DFT results

## bare a-InGaZnO4, surface Ga atom (bonded to 4 O, and to N of the adsorbate; 1.7 Å below the adsorbate-free surface's top heavy atom) beside intact adsorbed HfCp(NMe2)3, θ = 0.86 nm⁻²
HSE06 ΔSCF on r²SCAN+rVV10 geometries results
remark: its lab check passed, but had no case like this; one small patch, and a learned potential made the glass
ΔBE(Ga 2p3/2) vs. the substrate peak: -0.19 eV